compound, space group, case, theory, remark, result
isolated Ir adatom at an Cu-alloyed B-type step edge on Ir(111) (Cu in alternate edge sites), -, -, transition-state theory on RPBE with r²SCAN+rVV10's prefactor, "the same calculation in r2SCAN+rVV10 missed its lab check on barriers; the adatom is metastable, as it's lower once it enters or rearranges the surface; the added element's arrangement is assumed; the prefactor is assumed, and may be tenfold off", rate per path of descending the step by exchange (25 °C) 5300 s⁻¹; rate per path of descending the step by exchange (100 °C) 290000 s⁻¹; rate per path of descending the step by exchange (250 °C) 2.8e+07 s⁻¹; rate per path of descending the step by exchange (400 °C) 3.6e+08 s⁻¹
the reaction Ru(C6H6)(tmm)(g) + 8 H2O(g) → Ru(s) + C6H6(g) + 4 CO2(g) + 11 H2(g), -, tmm: trimethylenemethane, optB88-vdW//rev-vdW-DF2, "this method missed its lab check, putting depositions too far uphill", electronic reaction energy 1.56 eV; reaction free energy with each gas at 1 bar (200 °C) -4.00 eV; reaction free energy with each gas at 1 bar (300 °C) -4.75 eV; reaction free energy with each gas at 1 bar (400 °C) -5.54 eV
amorphous HfO2 with 6.7 OH/nm², -, "reaction O-H* + HfCpCl3 → O-HfCl3* + CpH (HfCpCl3 = trichloro(cyclopentadienyl)hafnium), surface cell area 1.19 nm², p = 10 Pa", transition-state theory on rev-vdW-DF2//r²SCAN+rVV10, this method missed its lab check on sticking probabilities; one patch of a glass that a learned potential made, "log10 of the net rate per site in s⁻¹, ignoring competing reactions (150 °C) 2.9; log10 of the net rate per site in s⁻¹, ignoring competing reactions (250 °C) 4.0; log10 of the net rate per site in s⁻¹, ignoring competing reactions (350 °C) 4.0; log10 of the net rate per site in s⁻¹, ignoring competing reactions (450 °C) 4.0"
ThCr2Si2-type As2BaRh2, -, at the r2SCAN equilibrium geometry, HSE06 + Boltzmann transport with a constant relaxation time, the same calculation in r2SCAN missed its lab check on Hall coefficients for a constant mean free path; the mean Hall coefficient's sign depends on the scattering that is assumed, ordinary weak-field Hall coefficient at 295 K (negative if electron-like) (field along a) 0.734 ×10⁻¹⁰ m³/C; ordinary weak-field Hall coefficient at 295 K (negative if electron-like) (field along c) -0.481 ×10⁻¹⁰ m³/C; ordinary weak-field Hall coefficient at 295 K (negative if electron-like) (averaged over directions) 0.329 ×10⁻¹⁰ m³/C
Au2Sn2Sr, P4/nmm, at the r2SCAN equilibrium geometry, GGA-PBEsol, -, mean Fermi velocity 8.28 ×10⁵ m/s
B31 GeRh, -, "r2SCAN-relaxed structure, b < a < c", LAK + Boltzmann transport with a constant mean free path, the same calculation in r2SCAN missed its lab check; so anisotropic that a polycrystal's value can lie far from the mean, apparent carrier density from the size of the mean Hall coefficient at 295 K 2.40 ×10²² cm⁻³; Hall mobility at 295 K per nm of mean free path 1.85 cm²/(V s)
Ba-doped tetragonal (P42/nmc) ZrO2 with Ba on 6.25% of cation sites and compensating vacancies on 3.12% of O sites, -, "Zr30Ba2O62 SQS supercell, one configuration, matched to the polar phase's (111) plane at -2% biaxial strain, own lowest-energy orientation", DFT-LDA, "the same calculation in r2SCAN+rVV10 missed its lab check; the tetragonal cell is distorted, and is tetragonal only on average", "mean static permittivity (at fixed strain) 32.4; static permittivity normal to the film (at fixed strain, with its fourfold axis at about 55° to the film's normal) 35.4; lowest principal static permittivity (at fixed strain) 25.7; middle principal static permittivity (at fixed strain) 33.6; highest principal static permittivity (at fixed strain) 37.8"
O atom loss from gaseous CoO(OH) to form Co(OH), -, -, B2GP-PLYP-D3(BJ)//ωB97X-D3(BJ), not checked against measurements, bond dissociation energy at 0 K 4.78 eV